r2SCAN molecular dynamics run on α-quartz SiO2(0001) with 9.7 geminal silanols per nm², recoil ejection of H from the surface, single trajectory, topmost H bonded to 1 surface O atom and given 7.591 eV of kinetic energy along the outward normal, 1.44 nm² supercell, T = 0 K finished: kinetic energy of the H along the normal (at 1.43 fs) = 6.99 eV, kinetic energy of the H along the normal (at 2.99 fs) = 4.77 eV, kinetic energy of the H along the normal (at 4.88 fs) = 2.35 eV, kinetic energy of the H along the normal (at 7.6 fs) = 1.00 eV, kinetic energy of the H along the normal (at 12.1 fs) = 0.47 eV, kinetic energy of the H along the normal (at 17.94 fs) = 0.35 eV
r2SCAN molecular dynamics run on β-Si3N4(0001) with 6.0 Cl and 6.0 NH per nm², recoil ejection of H from the surface, PKA: H with 1 H–N bond to the surface, depth from topmost atom: 1.01 Å, E_PKA = 5.4 eV, direction: outward normal, cell: 1.50 nm², temperature: 0 K, one trajectory finished: kinetic energy of the H along the normal (at 43.84 fs) = 0.26 eV